lanthanum magnesium rhodium silicide La2MgRh4Si3 (space group P-4m2, No. 115) by r²SCAN -> interband ε2 (0.5 eV) 53, interband ε2 (0.75 eV) 38, interband ε2 (1 eV) 33, interband ε2 (1.25 eV) 28, interband ε2 (1.5 eV) 18, interband ε2 (2 eV) 17